Simulation summary

crystal & space group & system & theory & remark & total spin magnetic moment of the cell [μ_B] & largest atomic spin magnetic moment [μ_B] \\
\hline
Sc$_{2}$H$_{2}$ClBr$_{3}$ & P3m1, trigonal & substitutional selenium on the bromine site (site 3 of 3), sublattice concentration 1/12 & rVV10 & doubtful: the moment doesn't fit the electron count, so bands are partly filled on this k-mesh & 0.863 & 0.323 \\